{"formula": "YVI5", "sg": "P-1, #2", "xc": "r²SCAN+U+rVV10", "remark": "the magnetic order is undecided", "largest atomic magnetic moment [μ_B]": 2.68, "saturation magnetisation μ_0M_s [T]": 0.13, "energy gain of the FM state over the most stable alternative spin configuration [meV per magnetic atom]": 0.0}
{"formula": "Ir2FeGa", "sg": "P42/mmc", "xc": "r2SCAN", "density [g/cm3]": 15.53, "formation energy with respect to competing phases [meV/atom]": 13, "cohesive energy per atom [eV per atom]": 5.77, "density of states at the Fermi level [per eV per atom]": 0.28}